{"formula": "Sc2GaTe", "sg": "P63/mmc", "case": "(10-11) surface", "xc": "DFT-LDA", "surface energy [J/m²]": 0.71}
{"formula": "Zn₃Al₂Te₆", "sg": "P1, #1", "case": "(100) face", "xc": "r²SCAN+rVV10", "surface energy [J/m²]": 0.49}
{"formula": "Ni₅Cu₆", "sg": "C2/m, #12", "case": "(010) face", "xc": "r2SCAN meta-GGA", "surface energy [J/m²]": 2.11}
{"formula": "fcc Ir", "sg": "Fm3̄m, #225", "case": "(111) face", "xc": "r2SCAN meta-GGA", "surface energy [J/m²]": 2.53}